First-principles data

GAM predicts that indium(III) arsenate (space group I41/amd) (remark: doubtful: it includes the strain energy of another functional's geometry) has a formation energy of -1.25 eV per atom. In the lab, InAsO4 (phase not stated) shows a formation enthalpy of -233.8 kcal/mol (298 K).

HSE06 predicts that the lithium barium arsenide Li4BaAs2 (space group R-3m) has a formation energy of -0.96 eV per atom.